Computed values

| formula | space group | system | functional | remark | energy of formation [eV] |
|---|---|---|---|---|---|
| Ti3Pt3GeSi2 | Imm2 | neutral Ge vacancy, 36-atom cell, from the pure elements | GGA-PBEsol | - | 4.22 |
| rhombohedral Sc₈P₃Te₃S | R3̄m, No. 166 | Vac_{Sc}⁰ (5-fold site), 30-atom cell, from the pure elements | SCAN+rVV10 | doubtful: it includes the strain energy of another functional's geometry | 2.22 |
| monoclinic Ga₆PAs₄Sb | Cm, No. 8 | Gaᵢ⁰, 36-atom cell, from the pure elements | GGA-PBEsol | doubtful | 1.82 |
| hexagonal TaHfB₄ | P6/mmm, No. 191 | Hf_{Ta}⁰, 54-atom cell, from the pure elements | HSE | doubtful: it includes the strain energy of another functional's geometry | -1.09 |
| tetragonal FeMg₂O₄ | I4₁/amd, No. 141 | Vac_{O}⁰, 28-atom cell, from the pure elements | r²SCAN | - | 1.38 |
| In5GaN6 | P2 | neutral N vacancy (next to 4 In), 24-atom cell, from the pure elements | PET-OMat-S+D3(BJ) (machine-learned potential) | - | 1.19 |
| Pb4Sn3S4Se3 | Cm | neutral Sn vacancy (site 3 of 3), 42-atom cell, from the pure elements | HSE | - | 0.83 |
| orthorhombic PdMg₄Ba | Pmma, No. 51 | Vac_{Pd}⁰, 24-atom cell, from the pure elements | r²SCAN+SOC | doubtful: it includes the strain energy of another functional's geometry | 2.12 |